First-principles data

InSnF3 (Cm), electrons by HSE06 + SOC → thermopower S with 1e+18 carriers/cm³ at 900 K -740 μV/K, thermopower S with 1e+19 carriers/cm³ at 900 K -542 μV/K, thermopower S with 1e+20 carriers/cm³ at 900 K -345 μV/K, thermopower S with 1e+21 carriers/cm³ at 900 K -158 μV/K
SrGe2F6 (C2/m) by HSE06 → electronic contribution to the dielectric constant 2.54, index of refraction (n) 1.59, optical anisotropy Δn 0.141, electronic zero-frequency reflectivity R(0) 0.052, electronic dipole polarizability 11.7 Å³ per formula unit
Dy3Ag4Sn4 (Immm) by r2SCAN → Δa/a (%) per 1% ΔV/V 0.31, percent change in lattice parameter b per 1% change in volume 0.35, percent change in lattice parameter c per 1% change in volume 0.34
Ag2CdSiS4 (Pmn21) by r2SCAN → electronic contribution to the dielectric constant 5.78, ionic part of the relative permittivity 3.01, index of refraction (n) 2.40, optical anisotropy Δn 0.085, electronic zero-frequency reflectivity R(0) 0.170, electronic dipole polarizability 26.1 Å³ per formula unit
NiAu2GeO4 (P2/m), evaluated at temperature T = 600 K by r²SCAN+U → lattice thermal conductivity along the a axis 6.6 W m-1 K-1, lattice thermal conductivity along [010] 8.1 W m-1 K-1, lattice part of the thermal conductivity along c 9.7 W m-1 K-1
CuTeSeCl (P21/c) by r²SCAN+rVV10 → rms vibrational amplitude of copper along a single axis at T = 0 K 0.055 Å, rms vibrational amplitude of tellurium along a single axis at T = 0 K 0.042 Å, rms vibrational amplitude of selenium along a single axis at T = 0 K 0.046 Å, rms vibrational amplitude of chlorine along a single axis at T = 0 K 0.061 Å
W3MoTe2Se6 (P-6m2), evaluated at temperature T = 300 K by r²SCAN+rVV10 → lattice thermal conductivity along the a axis within a single 100 nm grain 19 W m-1 K-1, b-axis κ_ph within one 100 nm crystallite 19 W m-1 K-1, grain-interior phonon thermal conductivity parallel to c at 100 nm grain size 0.29 W m-1 K-1
Li2La2Si3 (Cmcm), electrons by r²SCAN + SOC (remark: The undoped crystal's own electrons and holes change the coefficient by 10 μV/K or more up to 10²⁰ per cm³ at 300 K, up to 10²¹ at 600 K and up to 10²¹ at 900 K, and the second set's often at heavier doping and lower temperature too. Those values hang on the overlap, and on giving electrons and holes the same relaxation time. r2SCAN can close a real gap. HSE06 gives these bands no gap) → thermopower S with 1e+18 carriers/cm³ at 900 K -12 μV/K, thermopower S with 1e+19 carriers/cm³ at 900 K -13 μV/K, thermopower S with 1e+20 carriers/cm³ at 900 K -17 μV/K, thermopower S with 1e+21 carriers/cm³ at 900 K -37 μV/K
Ba2Mg(BO3)2 (R-3m), evaluated at temperature T = 600 K by r2SCAN → median phonon mean free path for heat conduction 3.1 nm, median v_g of heat-carrying phonons 2.4 km/s, median phonon lifetime (heat-carrying modes) 1.3 ps
MnO(OH) (Pnma), at 600 K by r²SCAN+U → median group velocity of heat-carrying phonons along the direction of highest thermal conductivity 3.9 km/s, median relaxation time of heat-carrying phonons along the highest-κ direction 3.2 ps
calcium dichromate (P21) by r2SCAN → α_h 12.1, ⟨ħω_LO⟩ 46 meV
La3FeAlS7 (P63) by r2SCAN → mean La on-site force constant 111 N/m, mean Fe on-site force constant 65 N/m, mean Al on-site force constant 217 N/m, mean S on-site force constant 110 N/m